- fluorite-type platinum dialuminide [Fm-3m], Pd_Al center, 1 out of 16: optPBE-vdW (remark: doubtful: it includes the strain energy of another functional's geometry) substitutional energy 1.04 eV
- NiSi2 [Fm-3m], Ag substituting for Si, 1 in 16: DFT-LDA (remark: doubtful: it includes the strain energy of another functional's geometry) substitutional energy 0.62 eV
- hR24-tungsten triboride, C_B center, 1 out of 24: DFT-LDA (remark: doubtful: it includes the strain energy of another functional's geometry) substitutional energy 1.43 eV
- SrIrIn2 [Cmcm], K_Sr center, 1 out of 8: HSE06 hybrid DFT (remark: doubtful: it includes the strain energy of another functional's geometry) substitutional energy 1.83 eV
- CsKCl2F2 [I4mm], Rb_Cs center, 1 out of 5: DFT (PBEsol) substitutional energy -0.02 eV
- cubic magnesium peroxide, Cd_Mg center, 1 out of 16: SevenNet-l3i5 (machine-learned potential) substitutional energy 3.74 eV
- lead tetraborate [Pmn2_1], S_O center (site 1 of 4), 1 out of 28: SCAN (remark: doubtful: it includes the strain energy of another functional's geometry) substitutional energy 4.88 eV
- Hf3NbS8 [P-3m1], P_S center (site 3 of 4), 1 out of 24: vdW-DF3-opt2 (remark: doubtful: it includes the strain energy of another functional's geometry) substitutional energy 2.80 eV